Formula; Symmetry; Case; Functional; Shortest As–Ti bond length, q = 0 [Å]; off-center displacement of As (charge state 0) [Å]; Shortest As–Ti bond length, q = -1 [Å]; off-center displacement of As (charge state -1) [Å]
rhombohedral BaTiO3; R3m; As on O's site; DD-RSH-CAM; 2.37; 0.10; 2.30; 0.09